Calculated properties

crystal & symmetry & case & functional & result \\
\hline
monoclinic KMgTiCl$_6$ & C2/c & for T = 300 K & r2SCAN+U+rVV10 & phonon thermal conductivity 1.0 W/m·K; isotopically pure κ$_{ph}$ 1.0 W/m·K; lattice thermal conductivity at a grain size of 100 nm 0.94 W/m·K; lattice component of thermal diffusivity 0.72 mm²/s; ρc_v 1.45 MJ/(m³ K); anharmonic phonon line width in % of frequency (heat-capacity-weighted average) 6.4 \\
orthorhombic CaTi$_2$SnO$_6$ & Amm2 & for T = 300 K & DFT (r2SCAN) & κ$_L$,a 6.8 W/m·K; lattice thermal conductivity along the b axis 5.5 W/m·K; κ$_L$ along c 3.4 W/m·K \\
tetragonal Sr$_2$MgRhO$_6$ & I4/m & for T = 300 K & DFT (r2SCAN) & phonon thermal conductivity 2.5 W/m·K; isotopically pure κ$_{ph}$ 2.6 W/m·K; lattice thermal conductivity at a grain size of 100 nm 2.3 W/m·K; lattice component of thermal diffusivity 0.93 mm²/s; ρc_v 2.73 MJ/(m³ K); anharmonic phonon line width in % of frequency (heat-capacity-weighted average) 3.7 \\
tetragonal CuCr$_2$O$_4$ & I4$_1$/amd & for T = 300 K & r2SCAN+U & phonon thermal conductivity 6.5 W/m·K; isotopically pure κ$_{ph}$ 6.5 W/m·K; lattice thermal conductivity at a grain size of 100 nm 4.4 W/m·K; lattice component of thermal diffusivity 2.2 mm²/s; ρc_v 3.01 MJ/(m³ K); anharmonic phonon line width in % of frequency (heat-capacity-weighted average) 2.5 \\